Formula; Symmetry; System; Functional; Remark; Highest zone-center phonon frequency of the computed cell [cm⁻¹]
Pt3Sn2TeS; R3m; -; MACE-MPA-0 (machine-learned potential); doubtful: it relaxed to a cell whose proportions differ from the given one's by over 8%; 258.4
anatase HfO2; I41/amd; -; PBE; -; 636.3
Mo2S3Se; P3m1; -; PBE+D3(BJ); -; 461.4
matlockite-type BaFBr; P4/nmm; -; PBE; -; 249.6
ScInO3; P3m1; 1/1 SL; MACE-MPA-0 (machine-learned potential); -; 542.6
BaCaZrNbO6; Cm; 1 + 1 superlattice; MACE-MPA-0 (machine-learned potential); -; 660.2
BaPbHfSnO6; P4mm; 1/1 SL; SevenNet-0 (machine-learned potential); -; 708.4
As2FeGaO6; R3m; -; MACE-MPA-0 (machine-learned potential); not the ground state; 713.1